Computed values

r2SCAN+rVV10 run on T-phase (P42/nmc) ZrO2 (101) film with 6 layers of metal ions and vacuum on both sides, 1 tantalum in place of zirconium with 1 nitrogen in place of oxygen per 45 Å² cell, second cation layer, clean, Miller indices from a 3.6×3.6×5.2 Å cell (remark: not checked against measurements) finished: average change in bond vectors upon doping, cation layer 1 counted from the surface near the dopants = 0.45 Å, average change in bond vectors upon doping, cation layer 2 counted from the surface near the dopants = 0.39 Å, average change in bond vectors upon doping, cation layer 3 counted from the surface near the dopants = 0.21 Å, average change in bond vectors upon doping, cation layer 4 counted from the surface near the dopants = 0.06 Å, average change in bond vectors upon doping, cation layer 5 counted from the surface near the dopants = 0.02 Å, average change in bond vectors upon doping, cation layer 6 counted from the surface near the dopants = 0.01 Å
ωB97M-V/SMD//B3LYP-D4 run on second intermediate in the aqueous cleavage of the Si-C bond of SiF3-CH=CH2 (a cluster model of a low-k film, as made or after a plasma) by F⁻, 3 further explicit waters, etchant at 1 mol/L, associative path; at this point: adduct finished: Wiberg bond order (WBO) of the silicon–carbon bond to the leaving group = 0.70, q_IAO(central Si) = 1.88 e, IAO atomic charge on the departing C atom = -0.57 e, Wiberg bond order of the new Si–O bond = 0.34